Simulation summary

Compound  System  Method  Remark  Interatomic potential at 0.35 Å [eV]  Interatomic potential at 0.4 Å [eV]  Interatomic potential at 0.45 Å [eV]  Interatomic potential at 0.5 Å [eV]  Interatomic potential at 0.6 Å [eV]  Interatomic potential at 0.7 Å [eV]
single gas-phase pair of neutral Br and Pb atoms  lowest state found, referenced to the free atoms  scalar-relativistic Hartree-Fock  not checked against measurements  9836.5  6803.3  4801.3  3420.6  1850.1  1084.4